DFT results

tetragonal ordered Hf0.25Zr0.5Ti0.25O2 (space group I-42m, #121), under biaxial strain of -1% in the (001) plane / HSEsol / calculated band-gap energy 5.27 eV
rhombohedral InGa6P5As2 (space group R3m, #160), under uniaxial strain of -2.25% in the [11-20] direction / hybrid DFT (HSE06) / calculated band-gap energy 1.18 eV
Zn6S2SeTe3 (space group P3m1) / DFT (PBEsol) / calculated band-gap energy 0.28 eV
monoclinic ordered Mg0.25Cd0.5Zn0.25Te (space group Cm, #8) / RS-DDH / calculated band-gap energy 2.01 eV
InGa (space group P21/m) / hybrid DFT (HSE06) / calculated band-gap energy 0.00 eV
Mg2Si2P3Sb (space group C2) / r2SCAN0 / calculated band-gap energy 2.42 eV
hexagonal ordered Sn0.5Ge0.5 (space group P-6m2, #187), under uniaxial strain of -2% in the [0001] direction / DFT (r2SCAN) / calculated band-gap energy 0.00 eV
monoclinic PbSiGe4 (space group Cc, #9) / DFT (PBEsol) / calculated band-gap energy 0.00 eV